Computed values

Formula & Symmetry & System & measured & Functional & Calculated minimum direct band gap [eV] \\
\hline
MoTe$_{4}$W & - & two-dimensional crystal, biaxially strained in plane by -1.2% & - & HSE06@PBE & 1.657 \\
rock-salt lithium chloride & Fm-3m & (001) plane strained biaxially by +2%, remaining dimensions unchanged & unstrained LiCl (NaCl structure, Fm-3m): band gap = 9.4 eV & GW (G0W0@LDA) & 8.944 \\
Mg$_{2}$Se$_{5}$Zn$_{3}$ & R3m & - & - & GGA-PBEsol & 1.497 \\
rock-salt rubidium fluoride & - & - & band gap = 10.4 eV & GGA-PBEsol & 5.425 \\